Simulation summary

According to ωB97M-V//ωB97X-D3(BJ), gaseous CuCl(NCMe) (name: (acetonitrile)chlorocopper) has a N-centred 2p character of the orbital holding the additional electron in the structurally relaxed anion of 37 %, a C-centred 2p character of the orbital holding the additional electron in the structurally relaxed anion of 30 %, a C-centred 2s character of the orbital holding the additional electron in the structurally relaxed anion of 12 %, a H-centred 1s character of the orbital holding the additional electron in the structurally relaxed anion of 5 %, a fraction of the relaxed anion's excess-electron orbital outside the occupied free-atom shells of 12 % and a r_rms of the extra electron's orbital in the relaxed anion of 2.0 angstrom. At the ωB97M-V//ωB97X-D3(BJ) level, gaseous GaMe3(NCMe) (name: (acetonitrile)trimethylgallium) shows a N-centred 2p character of the orbital holding the additional electron in the structurally relaxed anion of 36 %, a C-centred 2p character of the orbital holding the additional electron in the structurally relaxed anion of 36 %, a C-centred 2s character of the orbital holding the additional electron in the structurally relaxed anion of 12 %, a H-centred 1s character of the orbital holding the additional electron in the structurally relaxed anion of 5 %, a fraction of the relaxed anion's excess-electron orbital outside the occupied free-atom shells of 10 % and a r_rms of the extra electron's orbital in the relaxed anion of 1.9 angstrom.